DFT results

According to BEEF-vdW, a (10-10) surface slab of RuZn2Si (thickness: approx. 10 Å, indexing: ordered cell) (remark: doubtful) has a N(E) within ~0.2 eV of E_F of 0.431 states/eV per atom.

According to r2SCAN meta-GGA, tetragonal Au2Al(001) surface (I41/amd) (d_slab = 22.8 Å) has a workfunction of 4.60 eV.

At the DFT (PBEsol) level, hexagonal CaLaNi4Ge2(11-20) surface (P-6m2) (d_slab = 4.1 Å) shows a surface energy of 1.43 J/m2.

According to PET-OMat-S (machine-learned potential), substitutional germanium on the silicon site in wurtz-stannite Cu2FeSiS4 (1 in every 4 substituted) has a substitution energy E_sub of 0.73 eV.